crystal; symmetry; system; method; calculated minimum direct band gap [eV]; hole eff. mass (directional harmonic avg.) [m_0]
PbHfSiO₅; C2/c, No. 15; under biaxial strain of +1.5% in the (100) plane, other dimensions fixed; HSE06 hybrid DFT; 4.918; 1.277